Simulation summary

monoclinic NaLi3B2F10 (space group #12), (001)-plane biaxial strain: -0.5% by GW (G₀W₀@HSE06) => calculated smallest direct gap 12.70 eV
monoclinic Cd6SeS3Te2 (space group #5) by LDA => calculated smallest direct gap 0.312 eV